r2SCAN+U gives the (010) surface of TiVO4 [Cm] (ending in TiVO4 over TiVO4, from the bulk band edges) an electron affinity of 4.81 eV.